First-principles data

When V_O with added Cl near the a-HfO₂/a-In₂O₃ interface (1.0 angstroms inside the HfO₂ (amorphous) from interface 1) is calculated with HISS (remark: one site in one model; not checked against measurements), the binding energy E_b referenced to an isolated Cl atom, positive for a bound state, with the defect charge unchanged at +1 is 4.43 eV.
When an O vacancy with added Cl near the interface of amorphous SiO2 on amorphous InGaZnO4 (0.3 Å into the amorphous SiO2 from interface 1) is calculated with r²SCAN (remark: one site in one model; a nearby site is lower; a lower state of another sort isn't counted; not checked against measurements), the binding energy E_b referenced to an isolated Cl atom, positive for a bound state, for the Fermi level at the valence band maximum of amorphous InGaZnO₄ is 1.77 eV, the Cl binding energy with E_F at midgap of a-InGaZnO₄ (free-atom reference, positive = bound) is 2.53 eV and the chlorine binding energy (positive when bound, relative to the free atom) for E_F at the bottom of the conduction band of amorphous InGaZnO₄ is 3.28 eV.